- tetragonal Sc₃IrAu₂ [P4/mmm]: r2SCAN meta-GGA permittivity at 633 nm (ε1) -4.0, permittivity at 633 nm (ε2) 6.8
- monoclinic La₈PdAg₂ [C2/m]: r2SCAN meta-GGA permittivity at 633 nm (ε1) -13, permittivity at 633 nm (ε2) 21
- tetragonal LaMg₂PtSn [I4mm]: r2SCAN meta-GGA permittivity at 633 nm (ε1) -8.3, permittivity at 633 nm (ε2) 17
- tetragonal Ba₇BiSb₂O₂ [I4/mmm]: r2SCAN+rVV10 permittivity at 633 nm (ε1) 9.5, permittivity at 633 nm (ε2) 3.3
- tetragonal Ca₂Ir₃PdGa₄ [P4̄m2]: r2SCAN meta-GGA permittivity at 633 nm (ε1) -6.6, permittivity at 633 nm (ε2) 23
- Ca3AgZn [P21/m]: r2SCAN meta-GGA permittivity at 633 nm (ε1) -11, permittivity at 633 nm (ε2) 6.9
- Zr5O2N [C2/c]: r2SCAN meta-GGA permittivity at 633 nm (ε1) 3.5, permittivity at 633 nm (ε2) 17
- InGa2Sn [Cmcm]: r2SCAN meta-GGA permittivity at 633 nm (ε1) -43, permittivity at 633 nm (ε2) 30
- tetragonal Y₂MgAg₅ [I4/mmm]: r2SCAN meta-GGA permittivity at 633 nm (ε1) -6.5, permittivity at 633 nm (ε2) 12
- Mg2Pd4Pt3 [C2/m]: r2SCAN meta-GGA permittivity at 633 nm (ε1) -7.9, permittivity at 633 nm (ε2) 26
- orthorhombic Y₂PtSb [Amm2]: r2SCAN+rVV10 permittivity at 633 nm (ε1) 10, permittivity at 633 nm (ε2) 16
- orthorhombic Ti₂V₂Ga₃ [Cmmm]: r2SCAN meta-GGA permittivity at 633 nm (ε1) 2.3, permittivity at 633 nm (ε2) 24
- tetragonal Mg₂InAl [P4/mmm]: r2SCAN meta-GGA permittivity at 633 nm (ε1) -37, permittivity at 633 nm (ε2) 36
- tetragonal Cu₂AsS₄ [I4̄2m]: r2SCAN meta-GGA permittivity at 633 nm (ε1) 5.5, permittivity at 633 nm (ε2) 5.8
- orthorhombic Zr₆Rh₅Pt [Immm]: r2SCAN meta-GGA permittivity at 633 nm (ε1) -4.7, permittivity at 633 nm (ε2) 10
- rhombohedral Y₂RhIr₃ [R3̄m]: r2SCAN meta-GGA permittivity at 633 nm (ε1) -9.7, permittivity at 633 nm (ε2) 37
- orthorhombic Hf₆CoPt₂ [Amm2]: r2SCAN meta-GGA permittivity at 633 nm (ε1) -1.6, permittivity at 633 nm (ε2) 19
- monoclinic LaNi₃PdGa [P2/m]: r2SCAN meta-GGA permittivity at 633 nm (ε1) -7.7, permittivity at 633 nm (ε2) 22
- orthorhombic Mo₁₂Ga₂AlSi [Pmmm]: r2SCAN meta-GGA permittivity at 633 nm (ε1) 4.5, permittivity at 633 nm (ε2) 32
- cubic BaCa₃Pt [Pm3̄m]: r2SCAN meta-GGA permittivity at 633 nm (ε1) -4.1, permittivity at 633 nm (ε2) 9.9
- Nb3V8Al [P3m1]: r2SCAN meta-GGA permittivity at 633 nm (ε1) -0.40, permittivity at 633 nm (ε2) 32
- TaNbFe4 [F-43m]: r2SCAN meta-GGA permittivity at 633 nm (ε1) 0.78, permittivity at 633 nm (ε2) 33
- orthorhombic Ca₂MgIn₃ [Fmmm]: r2SCAN meta-GGA permittivity at 633 nm (ε1) -9.2, permittivity at 633 nm (ε2) 22
- monoclinic Ba₃Ni₂Sb₄ [C2/m]: r2SCAN+rVV10 permittivity at 633 nm (ε1) 4.8, permittivity at 633 nm (ε2) 8.3